First-principles data

1. N(ads) on the Si-terminated (011) face of PtSi, with b < a < c, N loading of 1.3 atoms/nm², in its most stable site: rev-vdW-DF2 (remark: metastable, as a structure with a displaced host atom lies lower) signed vertical distance of N above the clean slab's top atoms 0.46 Å, N–Si nearest-neighbour distance 1.72 Å, N–Pt nearest-neighbour distance 2.11 Å, N Bader charge -1.31 e
2. subsurface interstitial N under the Al/Ru-terminated RuAl(110) surface, 1.3 N atoms/nm², most stable site up to 2.15 Å deep: rev-vdW-DF2 signed vertical distance of N above the clean slab's top atoms -0.88 Å, N–Al nearest-neighbour distance 1.89 Å, N–Ru nearest-neighbour distance 2.08 Å, N Bader charge -1.63 e